C15 LaMg2 [#227] by DFT-HSE06 (remark: without LO-TO splitting) -> top zone-centre optical mode 291 cm-1